First-principles data

Compound; Case; Method; Remark; Result
SiO2 α-quartz (0001) with 9.7 Q2 silanols per nm², subsequently modified by adding 4.2 HCl per nm²; recoil ejection of Cl from the surface, kick along the outward normal to the Cl atom, which has no covalent bonds to the surface and lies 1.03 Å below the highest atom, 1.44 nm² cell at 0 K; PBEsol on r2SCAN geometries; "not checked against measurements; it's an ion on the surface but leaves neutral, so this includes moving an electron"; frozen-atom removal energy (to take neutral Cl far away with every atom frozen) 5.85 eV
aqueous cleavage of the Si-C bond of SiH-CH2 at a corner of the cage Si4(CH2)6, whose other corners bear H (a cluster model of SiC) by acid hydrolysis with H3O⁺; 3 additional explicit water molecules, 1 M etchant, dissociative pathway; ωB97M-V/C-PCM//B3LYP-D4; "this method missed its lab check; probably too high, as the hydronium must stay beside the bond"; "Gibbs energy of the reactant complex relative to the separated reactants (25 °C) 48.1 kJ/mol; Gibbs energy of the first transition state relative to the separated reactants (3 H transfers, 25 °C) 168.3 kJ/mol; Gibbs energy of the first intermediate relative to the separated reactants (with the bond whole, 25 °C) 155.7 kJ/mol; Gibbs energy of the second intermediate relative to the separated reactants (with the bond broken and nothing in its place, 25 °C) 174.9 kJ/mol; Gibbs energy of the product complex relative to the separated reactants (25 °C) -26.3 kJ/mol"
Hf0.5Zr0.5O2 (orthorhombic, Pca21, polar) with 3.12% of the anions replaced by N and 3.12% by F; mechanically free, single SQS configuration Hf16Zr16O60N2F2, uniform polarization flip, spacer layers turn polar and polar layers turn into spacers; HSE06 on r2SCAN+rVV10 geometries; not checked against measurements; switching barrier 75.9 meV per formula unit
a-GaZnO (Ga:Zn = 5:1); "Ga atom (bonded to 4 O; 2.85 Å from the defect) at an O vacancy (charge 0; the missing O was bonded to 3 Ga; nearest metals Ga at 1.6 Å, Ga at 1.6 Å, Ga at 2.9 Å, Zn at 3.7 Å and Ga at 3.7 Å)"; DFT (r2SCAN); "not checked against measurements; a learned potential made the glass; with the core hole its sign may differ"; "initial-state Ga 1s binding-energy shift (relative to its element's mean in the defect-free film) 0.06 eV; initial-state Ga 1s binding-energy shift (relative to the same atom without the defect) 0.37 eV"